DFT results

Compound & Space group & Method & Result \\
\hline
RbSbB2O6 & Pmn21 & DFT (r2SCAN) & powder SHG coefficient 0.98 pm/V; max. d_SHG (all polarizations parallel) 1.54 pm/V; nonlinear optical Miller delta δM 0.173 pm/V \\
MgTiRhGa & F-43m & DFT (r2SCAN) & powder SHG coefficient 24.1 pm/V; max. d_SHG (all polarizations parallel) 33.0 pm/V; refractive index n 4.642; nonlinear optical Miller delta δM 0.003 pm/V \\
MgGa2Te2Se2 & #5 & DFT (r2SCAN) & powder SHG coefficient 37.5 pm/V; max. d_SHG (all polarizations parallel) 55.7 pm/V; nonlinear optical Miller delta δM 0.186 pm/V \\
ZnIn2TiO6 & R3 & DFT (r2SCAN) & powder SHG coefficient 5.07 pm/V; max. d_SHG (all polarizations parallel) 7.28 pm/V; nonlinear optical Miller delta δM 0.090 pm/V \\
SrLaSbTe & #160 & DFT (r2SCAN) & powder SHG coefficient 17.9 pm/V; max. d_SHG (all polarizations parallel) 26.4 pm/V; nonlinear optical Miller delta δM 0.035 pm/V \\
AgAlS2 & #33 & DFT (r2SCAN) & powder SHG coefficient 2.09 pm/V; max. d_SHG (all polarizations parallel) 4.59 pm/V; nonlinear optical Miller delta δM 0.028 pm/V \\
CaLa4Si3O13 & P63 & DFT (r2SCAN) & powder SHG coefficient 0.52 pm/V; max. d_SHG (all polarizations parallel) 0.92 pm/V; nonlinear optical Miller delta δM 0.032 pm/V \\
Ag3(PF6)F2 & #21 & DFT (r2SCAN) & powder SHG coefficient 0.19 pm/V; max. d_SHG (all polarizations parallel) 0.26 pm/V; nonlinear optical Miller delta δM 0.056 pm/V \\
Nd2(C3H2O6)3·6H2O & #155 & DFT (r2SCAN) & powder SHG coefficient 0.72 pm/V; max. d_SHG (all polarizations parallel) 1.04 pm/V; nonlinear optical Miller delta δM 0.281 pm/V \\
gugiaite (Ca2BeSi2O7) & - & DFT (r2SCAN) & powder SHG coefficient 0.08 pm/V; max. d_SHG (all polarizations parallel) 0.11 pm/V; nonlinear optical Miller delta δM 0.013 pm/V \\
ordered W0.25Mo0.75Se0.5S1.5 & #156 & DFT (r2SCAN) & powder SHG coefficient 6.20 pm/V; max. d_SHG (all polarizations parallel) 8.96 pm/V; nonlinear optical Miller delta δM 0.005 pm/V \\
monoclinic Cu2SiS3 & #9 & DFT (r2SCAN) & powder SHG coefficient 22.6 pm/V; max. d_SHG (all polarizations parallel) 35.6 pm/V; nonlinear optical Miller delta δM 0.069 pm/V \\
Bi14WO24 & #1 & DFT (r2SCAN) & powder SHG coefficient 1.28 pm/V; max. d_SHG (all polarizations parallel) 2.47 pm/V; nonlinear optical Miller delta δM 0.018 pm/V \\
ordered Cd0.8Zn0.2S & #160 & DFT (r2SCAN) & powder SHG coefficient 12.5 pm/V; max. d_SHG (all polarizations parallel) 20.2 pm/V; nonlinear optical Miller delta δM 0.137 pm/V \\
K2Hg3Ge2S8 & C2 & DFT (r2SCAN) & powder SHG coefficient 9.49 pm/V; max. d_SHG (all polarizations parallel) 15.6 pm/V; nonlinear optical Miller delta δM 0.138 pm/V \\
SrAgInF6 & P42nm & DFT (r2SCAN) & powder SHG coefficient 0.64 pm/V; max. d_SHG (all polarizations parallel) 0.75 pm/V; nonlinear optical Miller delta δM 0.327 pm/V \\